{"compound": "orthorhombic Rh2Si", "space_group": "Pnma, #62", "system": "V_Rh–C_i, vacancy on the 4c Rh site whose nearest neighbor is Si at 2.47 Å", "method": "r2SCAN + defect scattering theory", "remark": "not checked against measurements", "residual resistivity in the dilute limit (averaged over directions) [μΩ cm per at.%]": 60.0, "residual resistivity in the dilute limit (along a) [μΩ cm per at.%]": 65.4, "residual resistivity in the dilute limit (along b) [μΩ cm per at.%]": 65.6, "residual resistivity in the dilute limit (along c) [μΩ cm per at.%]": 49.0}
{"compound": "tetragonal copper dialuminide", "space_group": "I4/mcm, #140", "system": "V_Cu–O_i", "method": "RPBE + defect scattering theory", "remark": "not checked against measurements", "residual resistivity in the dilute limit (averaged over directions) [μΩ cm per at.%]": 10.4}
{"compound": "cubic Al3Li", "space_group": "Pm-3m, #221", "system": "rearranged defect that started as N on the Al site", "method": "PBEsol + defect scattering theory", "remark": "not checked against measurements; a host atom left its site as it relaxed; another form has nearly the same energy", "residual resistivity in the dilute limit [μΩ cm per at.%]": 12.0}
{"compound": "cubic cobalt disilicide", "space_group": "Fm-3m, #225", "system": "added C atom, having taken the site of one Co, which it pushed off", "method": "RPBE + defect scattering theory", "remark": "not checked against measurements; less reliable, as a host atom has left its site; another form may be the real one; probably only metastable against splitting into two defects", "residual resistivity in the dilute limit [μΩ cm per at.%]": 20.8}
{"compound": "orthorhombic nickel monosilicide", "space_group": "Pnma, #62", "system": "added Cl atom, having taken the site of one Si, which it pushed off", "method": "RPBE + defect scattering theory", "remark": "not checked against measurements; less reliable, as a host atom has left its site; another form has nearly the same energy", "residual resistivity in the dilute limit (averaged over directions) [μΩ cm per at.%]": 51.8}
{"compound": "LaSi2", "space_group": "I41/amd", "system": "interstitial O next to a vacancy of La", "method": "PBEsol + defect scattering theory", "remark": "not checked against measurements; probably only metastable against splitting into two defects", "residual resistivity in the dilute limit (averaged over directions) [μΩ cm per at.%]": 22.6}
{"compound": "Al3Ir", "space_group": "P63/mmc", "system": "interstitial N next to a vacancy of Ir", "method": "r2SCAN + defect scattering theory", "remark": "not checked against measurements; the lattice has imaginary phonons in one or more functionals; a host atom left its site as it relaxed; may depend on the cell's size", "residual resistivity in the dilute limit (averaged over directions) [μΩ cm per at.%]": 88.6, "residual resistivity in the dilute limit (along a) [μΩ cm per at.%]": 84.2, "residual resistivity in the dilute limit (along c) [μΩ cm per at.%]": 97.4}
{"compound": "cubic triniobium aluminide", "space_group": "Pm-3n, #223", "system": "rearranged defect that started as C on the Al site", "method": "PBEsol + defect scattering theory", "remark": "not checked against measurements; the lattice has imaginary phonons in one or more functionals; may not be converged with the cell's size; a host atom left its site as it relaxed; probably only metastable against splitting into two defects", "residual resistivity in the dilute limit [μΩ cm per at.%]": 54.3}
{"compound": "LiAl", "space_group": "Fd-3m", "system": "rearranged defect that began as O on Li's site", "method": "RPBE + defect scattering theory", "remark": "not checked against measurements; a host atom left its site as it relaxed", "residual resistivity in the dilute limit [μΩ cm per at.%]": 75.4}